Calculated properties

a-SiO2 (4.1 OH/nm²), band of the Si-O stretch of OH bonded to Si (mixed with the motion of the slab's own bonds; the 2nd highest in wavenumber of 3 such; 3 modes per cell) at the reacting site after the step O-H* + O-Ru(C5H5)* → (O)2Ru* + CpH (earlier: RuCp2 binds at O-H and loses Cp as CpH), in-plane cell area of 1.5 nm² by r2SCAN+rVV10 (remark: such values missed their lab check in r2SCAN+rVV10; one small patch, and a learned potential made the glass; the product may have lower forms) => min. harmonic freq. in the band 950 cm^-1, harmonic wavenumber of the highest mode in the band 973 cm^-1